Calculated properties

DFT (PBEsol) gives In₇As₂Sb₅ (R3m) a ΔE_f of -0.09 eV per atom.
DFT (PBEsol) predicts that CoAuBi3 (P21/m) (+2% biaxial strain in the (001) plane) has a density of states within about 0.2 eV of the Fermi energy of 0.598 states/eV per atom, an E(ε) − E(0) of 5.456 meV per atom and a half-trace of the in-plane stress tensor (compression negative) of 1.827 GPa.
TM gives B2 CoAl (Pm-3m) a density of states within about 0.2 eV of the Fermi energy of 0.424 states/eV per atom and a Fermi velocity averaged over the Fermi surface of 3.068 10⁵ m/s.
r2SCAN meta-GGA gives NbCoNiSi₂ (I4̄m2) (remark: without LO-TO splitting) a highest phonon wavenumber at q = 0 (without LO–TO splitting) of 551 cm-1.
PET-MAD-S 1.6 (machine-learned potential) predicts that Hg2SnGeAs2P2 (C2) has a Hill-averaged shear modulus G_H of 28.64 GPa, a VRH Young's modulus of 74.63 GPa, a highest Γ-point phonon frequency of the simulation cell of 332.2 cm-1, a mixing energy relative to Hg₂SnGeP₄ and Hg₂SnGeAs₄ in the I4̄ structure of 3.061 meV per atom, a Poisson's ratio (Voigt–Reuss–Hill average) of 0.303 and a polycrystalline longitudinal elastic wave velocity v_l of 3.922 km s⁻¹.
r2SCAN+SOC gives Zr₄Pt₂CN (P3̄m1) a V/N of 16.1 A^3/atom.
PET-OMat-S (machine-learned potential) predicts that WAlC₂ (P3m1) has an elastic tensor component C44 of 56.21 GPa, a Poisson's ratio (Voigt–Reuss–Hill average) of 0.361, a polycrystalline longitudinal elastic wave velocity v_l of 5.734 km s⁻¹, a S-wave velocity of the polycrystalline material of 2.673 km s⁻¹ and a Debye characteristic temperature from elastic data of 383.1 K.
DFT (PBEsol) gives MoNi3Al2 (P4/mmm) a density of states within about 0.4 eV of the Fermi energy of 0.672 states/eV per atom.